When Zn substituting for Ga (site 2 of 3) in Ga5AlSb6 (space group Pmm2) (1 in 10) is calculated with DFT (r2SCAN), the a is 4.334 angstrom, the length of lattice vector b is 13.05 angstrom, the length of lattice vector c is 6.107 angstrom, the mean distance between the dopant and its 4 nearest neighbours is 2.618 angstrom and the change in average atomic volume is -0.441 %. We ran DFT (r2SCAN) on a Ni_Pt center in CuPtScMg (space group F-43m) (1 out of 8) and found that its a is 6.379 angstrom, its mean distance between the dopant and its 8 nearest neighbours is 2.728 angstrom and its change in average atomic volume is -0.735 %. We ran hybrid DFT (HSE06) on ZnSr2Sb2 (space group Ibam) and found that its a is 6.943 angstrom, its length of lattice vector b is 13.61 angstrom, its length of lattice vector c is 6.784 angstrom, its crystallographic density Dx is 5.015 g cm⁻³, its avg. NN distance rNN is 2.957 angstrom and its mean Sb–neighbor distance (2 nearest neighbors) is 2.755 angstrom. When a Hf_Sc center in Cu3Au-type Ir3Sc (1 out of 8) is calculated with DFT (r2SCAN), the a is 3.922 angstrom, the mean distance between the dopant and its 12 nearest neighbours is 2.778 angstrom and the change in average atomic volume is 0.238 %. When Cu2BeBr4 (space group I-42m) is calculated with hybrid DFT (HSE06), the a is 5.784 angstrom, the length of lattice vector c is 10.38 angstrom, the crystallographic density Dx is 4.356 g cm⁻³, the avg. NN distance rNN is 2.274 angstrom and the separation of the closest pair of atoms is 2.190 angstrom. When Zn2Cd2S3Te (space group P3m1) is calculated with DFT (r2SCAN), the a is 4.115 angstrom, the length of lattice vector c is 13.46 angstrom, the crystallographic density Dx is 4.873 g cm⁻³, the avg. NN distance rNN is 2.427 angstrom and the mean Te–neighbor distance (4 nearest neighbors) is 2.643 angstrom. We ran DFT (r2SCAN) on SnGe2 (space group C2/m) and found that its a is 18.43 angstrom, its length of lattice vector b is 4.230 angstrom, its length of lattice vector c is 8.460 angstrom, its crystallographic density Dx is 5.463 g cm⁻³, its avg. NN distance rNN is 2.528 angstrom and its angle β between the conventional lattice vectors a and c is 103.3 °. We ran hybrid DFT (HSE06) on strontium hexafluorogermanate (space group R-3m) and found that its a is 7.156 angstrom, its length of lattice vector c is 6.875 angstrom, its crystallographic density Dx is 4.481 g cm⁻³, its avg. NN distance rNN is 1.912 angstrom and its separation of the closest pair of atoms is 1.800 angstrom.